Computed values

r²SCAN predicts that Y2NiPt in P21/m has an average Bader volume of Y of 16.1 Å3, an average Bader volume of Ni of 23.6 Å3 and an average Bader volume of Pt of 29.0 Å3.
r²SCAN gives Zr3Pd3ZnIn2 in Amm2, no. 38 an average Bader volume of Zr of 15.0 Å3, an average Bader volume of Pd of 22.2 Å3, an average Bader volume of Zn of 15.6 Å3 and an average Bader volume of In of 20.7 Å3.
r²SCAN predicts that Mg4Pd2InGa in P-6m2 has an average Bader volume of Mg of 7.3 Å3, an average Bader volume of Pd of 36.1 Å3, an average Bader volume of In of 26.5 Å3 and an average Bader volume of Ga of 23.7 Å3.
r²SCAN+rVV10 predicts that Ba8Pd3As in R-3m, no. 166 has an average Bader volume of Ba of 47.6 Å3, an average Bader volume of Pd of 44.7 Å3 and an average Bader volume of As of 46.4 Å3.
r²SCAN predicts that Gd3InO6 in Cmc21, no. 36 has an average Bader volume of Gd of 14.5 Å3, an average Bader volume of In of 14.8 Å3 and an average Bader volume of O of 14.3 Å3.
r²SCAN predicts that Y16Mg3Ni4Al in R3m, no. 160 has an average Bader volume of Y of 23.1 Å3, an average Bader volume of Mg of 27.4 Å3, an average Bader volume of Ni of 32.5 Å3 and an average Bader volume of Al of 48.0 Å3.
r²SCAN gives SrNi2Sn in Pmma an average Bader volume of Sr of 19.2 Å3, an average Bader volume of Ni of 15.2 Å3 and an average Bader volume of Sn of 31.6 Å3.
r²SCAN+rVV10 gives RbTmCl4 in C2/c an average Bader volume of Rb of 27.8 Å3, an average Bader volume of Tm of 14.1 Å3 and an average Bader volume of Cl of 33.5 Å3.
r²SCAN gives HfBi in Cmcm, no. 63 an average Bader volume of Hf of 18.3 Å3 and an average Bader volume of Bi of 31.0 Å3.
r²SCAN predicts that HoCuIn in P-62m, no. 189 has an average Bader volume of Ho of 17.3 Å3, an average Bader volume of Cu of 19.9 Å3 and an average Bader volume of In of 24.2 Å3.
r²SCAN+rVV10 predicts that Rb2CaPaTe4 in P2/m, no. 10 has an average Bader volume of Rb of 30.0 Å3, an average Bader volume of Ca of 15.0 Å3, an average Bader volume of Pa of 23.8 Å3 and an average Bader volume of Te of 51.8 Å3.
r²SCAN gives Sc2Mo4Ni3C3 in C2/c, no. 15 an average Bader volume of Sc of 10.5 Å3, an average Bader volume of Mo of 13.6 Å3, an average Bader volume of Ni of 15.9 Å3 and an average Bader volume of C of 10.5 Å3.
r²SCAN predicts that Sc4AgZnAl2 in R-3m, no. 166 has an average Bader volume of Sc of 12.5 Å3, an average Bader volume of Ag of 26.8 Å3, an average Bader volume of Zn of 23.9 Å3 and an average Bader volume of Al of 27.6 Å3.
r²SCAN predicts that La5MnPb3 in Pbcm has an average Bader volume of La of 27.2 Å3, an average Bader volume of Mn of 27.5 Å3 and an average Bader volume of Pb of 42.6 Å3.
r²SCAN gives La4Co3 in R-3m an average Bader volume of La of 25.2 Å3 and an average Bader volume of Co of 24.9 Å3.
r²SCAN predicts that La2MgCu3Ge4 in P-4m2, no. 115 has an average Bader volume of La of 22.1 Å3, an average Bader volume of Mg of 6.2 Å3, an average Bader volume of Cu of 15.8 Å3 and an average Bader volume of Ge of 23.2 Å3.